Q: What does PBEsol give for N substituting for C (next to 1 Hf and 3 Mo) in MoHf2C3 (P63mc) (5.56% N)?
A: The lattice parameter a is 3.546 angstrom, the lattice parameter c is 15.73 angstrom, the average nearest-neighbor distance at the 4-coordinate dopant site is 2.084 angstrom and the per-atom volume change ΔV/V0 is -0.077 %.